Within r2SCAN, the (11-1) surface of Tl8Ti8W7TeO40F8 (C2) is found to have a surface formation energy of 0.66 J m⁻².

a (012)-oriented SrCdO2 surface (Pnma) was studied in r2SCAN, where its surface formation energy equals 1.06 J m⁻².

a (110)-oriented Zr2TcTl surface (Fm-3m) was studied in r2SCAN, where its surface formation energy equals 1.29 J m⁻².

Within r2SCAN, a (211)-oriented UPt8 surface (I4/mmm) is found to have a surface formation energy of 1.79 J m⁻².

a (100)-oriented Fe4AlSi3 surface (P4/mmm) (NSP calculation) was studied in r2SCAN, where its surface formation energy equals 2.42 J m⁻².

Within r2SCAN+rVV10, the (201) surface of K3SbTe3 (P213) is found to have a surface formation energy of 0.32 J m⁻².

Within r2SCAN, a (121)-oriented Y3Cu4Si4 surface (Immm) is found to have a surface formation energy of 1.39 J m⁻².

Within r2SCAN, a (021)-oriented YPdSn2 surface (Cmcm) is found to have a surface formation energy of 0.74 J m⁻².

Within r2SCAN, a (110)-oriented YHf3Ir2 surface (Fd-3m) is found to have a surface formation energy of 1.55 J m⁻².

Within r2SCAN+rVV10, a (101)-oriented Li2PbGeS4 surface (I-42m) is found to have a surface formation energy of 0.48 J m⁻².

a (011)-oriented LuMg4Al3Cr4S16 surface (P2/m) was studied in r2SCAN, where its surface formation energy equals 1.12 J m⁻².

Within r2SCAN+rVV10, the (102) surface of In2AlN3 (I-4m2) (remark: may be polar) is found to have a surface formation energy of 2.43 J m⁻².

Within r2SCAN, the (10-14) surface of Sc2CS (R-3m) is found to have a surface formation energy of 0.97 J m⁻².

Within r2SCAN+rVV10, the (130) surface of NaSn3Te4 (Cmmm) is found to have a surface formation energy of 0.40 J m⁻².

The (101) surface of Rb8Na16Sb7AsSe32 (I-42m) was studied in r2SCAN (remark: may be polar), where its surface formation energy equals 0.36 J m⁻².

a (061)-oriented LaMnSi2 surface (Cmcm) was studied in r2SCAN, where its surface formation energy equals 1.03 J m⁻².